First-principles data

We ran PET-OMat-S (machine-learned potential) on Hf2RuAl3 in P63/mmc (remark: without LO-TO splitting) and found that its highest phonon wavenumber at q = 0 (without LO–TO splitting) is 481 cm⁻¹. We ran revTPSS on V2MoO6 in P-31m, trigonal (remark: doubtful: it includes the strain energy of another functional's geometry) and found that its formation energy per atom is -2.1 eV atom⁻¹. When Ca2AlSbO6 in Fm-3m, cubic is calculated with DFT (PBEsol), the mean atomic volume is 11 Å^3/atom. We ran DFT (PBEsol) on Cd3SnSe2Te2 in P4mm (on the lattice of Pb3SnSe2Te2) (remark: doubtful: a control may not isolate what it is meant to, or may not be quite as described) and found that its density of states N(E) averaged over approximately E_F ± 0.2 eV is 0.353 states/eV per atom. We ran DFT (r2SCAN) on Pt2Au3 in R-3m (at 8 GPa) and found that its density of states N(E) averaged over approximately E_F ± 0.2 eV is 0.414 states/eV per atom. When ZnCd4Se2Te3 in Cm, monoclinic (on the lattice of ZnHg4Se2Te3) is calculated with hybrid DFT (HSE06), the theoretical bandgap is 1.2 eV. When MoMnFeAl in F-43m, cubic is calculated with RPA@PBEsol (remark: doubtful: it includes the strain energy of another functional's geometry), the formation energy per atom is -0.2 eV atom⁻¹. We ran MACE-MPA-0 (machine-learned potential) on A15 Ti3Ir in Pm-3n, cubic (+0.75% uniaxial strain along [110]) and found that its E(ε) − E(0) is 0.259 meV/atom and its stress along the uniaxial loading direction (positive for tension) is 0.714 GPa. We ran DFT (r2SCAN) on Mn2Fe3Pt3 in R3m, rhombohedral (at 12 GPa) and found that its mean atomic volume is 13 Å^3/atom. We ran DFT (PBEsol) on KAgO2 in C2/m and found that its theoretical bandgap is 0.8 eV. When In2Ga3P4As in Cm, monoclinic (-2% uniaxial strain along [100]) is calculated with hybrid DFT (HSE06), the lattice constant a is 13.03 angstrom, the length of lattice vector b is 4.009 angstrom, the lattice parameter c is 9.835 angstrom, the D_calc is 4.693 g/cm^3, the avg. NN distance r_NN is 2.400 angstrom and the shortest center-to-vertex distance in the Ga coordination polyhedron is 2.356 angstrom. We ran DFT (LDA) on AgNCO in R3m, rhombohedral and found that its hole effective mass (harmonic mean over directions) is 1.090 m0. When CsHS in P21/m, monoclinic is calculated with hybrid DFT (HSE06), the electron band mass is 0.39 m0. We ran MVS on C14H24Ge2 in C2/m and found that its theoretical bandgap is 5.2 eV. We ran DFT (r2SCAN) on WMo2SiN2 in P4mm, tetragonal (remark: doubtful) and found that its d_avg (W site to first-shell neighbours) is 2.135 angstrom. When Hf2NbS3Te3 in P3m1, trigonal is calculated with r²SCAN+D3(BJ), the formation energy per atom is -1.2 eV atom⁻¹.